Computed values

Within LAK on r²SCAN geometries, an In atom (bonded to 6 O at 2.11 to 2.43 Å) in amorphous phase of In-Ga-Zn-O with 2:1:1 cation stoichiometry (defect-free, quenched sample 7) (remark: such values missed their lab check, which had only other elements; a learned potential made the glass) is found to have a ¹¹⁵In quadrupolar coupling constant C_Q of -137 MHz.